DFT results

| formula | space group | theory | unscreened plasma energy of free electrons [eV] | least unscreened plasma energy over polarisations [eV] | lowest plasmon [eV] | sunlight absorbed by an opaque piece [%] | daylight through a 10 nm film [%] | width of hyperbolic range [eV] |
|---|---|---|---|---|---|---|---|---|
| TiPd5In2 | I4/mmm | r2SCAN | 3.44 | 2.97 | 10.51 | 38 | 10 | 0.00 |